Simulation summary

According to WC, LaAg2Al2 (I4/mmm) has a density of states within about 0.4 eV of the Fermi energy of 0.647 states/eV per atom.

At the LDA level, substitutional aluminum on the magnesium site (next to 8 Au and 6 Mg) in Mg4YAu5 (P4/mmm, no. 123) (1 of 16 replaced) (remark: doubtful: it includes the strain energy of another functional's geometry) shows a substitutional energy of 0.2 eV.